First-principles data

Crystal	Case	Theory	Remark	Result
amorphous InGaZnO4 of low density (5.24 g/cm³)	Zn atom (bonded to 4 O at 1.91 to 2.09 Å), defect-free, quenched sample 8	r²SCAN with semicore states	such values missed their lab check; a learned potential made the glass	electric quadrupole interaction constant C_Q(⁶⁷Zn) 26.2 MHz
a-InZnO (In:Zn = 1:3)	Zn atom (bonded to 4 O at 1.99 to 2.03 Å), defect-free, quenched sample 4	LAK on r²SCAN geometries	such values missed their lab check; a learned potential made the glass	electric quadrupole interaction constant C_Q(⁶⁷Zn) -11.1 MHz
amorphous phase of In-Ga-Zn-O with 1:3:6 cation stoichiometry	Zn atom (bonded to 4 O; 3.60 Å from the defect) at an O vacancy holding one H (charge -1; as H on metal; the missing O was bonded to 1 In, 2 Ga and 1 Zn; nearest metals Ga at 1.7 Å, Ga at 1.7 Å, Zn at 1.9 Å, In at 2.6 Å and Ga at 3.2 Å)	r²SCAN	such values missed their lab check; a learned potential made the glass; metals trap two of the electrons, and in HSE06 such forms are almost never as stable as charge +1	electric quadrupole interaction constant C_Q(⁶⁷Zn) 48.3 MHz; EFG asymmetry parameter η 0.15
a-InZnO (In:Zn = 1:1)	Zn atom (bonded to 3 O; to 4 O without the defect; 1.76 Å from the defect) at an O vacancy (charge 0; the missing O was bonded to 3 In and 1 Zn; nearest metals Zn at 1.8 Å, In at 2.0 Å, In at 2.5 Å, In at 2.7 Å and Zn at 2.8 Å)	HSE06 on r²SCAN geometries	such values missed their lab check; a learned potential made the glass; the sign means little, as η is near 1	electric quadrupole interaction constant C_Q(⁶⁷Zn) -11.8 MHz